{"formula": "Y3BiS6", "sg": "R-3", "xc": "r2SCAN shifted to the HSE06 gap + SOC", "calculated absorption onset relative to the band gap [eV]": 0.22, "direct optical absorption onset E_onset at 10 μm⁻¹ [eV]": 2.63, "α_direct at λ = 589 nm [per μm]": 0.00, "η_max of an ideal 0.5 μm thick solar cell (direct transitions only) [%]": 12.0}
{"formula": "TaMo", "sg": "Pm-3m", "xc": "DFT (r2SCAN)", "imaginary part of the interband dielectric function at 0.5 eV": 41, "imaginary part of the interband dielectric function at 0.75 eV": 31, "imaginary part of the interband dielectric function at 1 eV": 27, "imaginary part of the interband dielectric function at 1.25 eV": 29, "imaginary part of the interband dielectric function at 1.5 eV": 18, "imaginary part of the interband dielectric function at 2 eV": 15}
{"formula": "Mg4Pd3Pt", "sg": "R-3m", "xc": "DFT (r2SCAN)", "average QTAIM atomic volume of Mg [Å³]": 5.4, "average QTAIM atomic volume of Pd [Å³]": 24.8, "average QTAIM atomic volume of Pt [Å³]": 29.0}
{"formula": "chalcopyrite Ga0.5Al0.5N", "xc": "r2SCAN shifted to the HSE06 gap", "direct optical absorption onset E_onset at 1 μm⁻¹ [eV]": 4.26, "calculated absorption onset relative to the band gap [eV]": 0.03, "direct optical absorption onset E_onset at 10 μm⁻¹ [eV]": 5.07, "α_direct at λ = 589 nm [per μm]": 0.00, "η_max of an ideal 0.5 μm thick solar cell (direct transitions only) [%]": 0.0}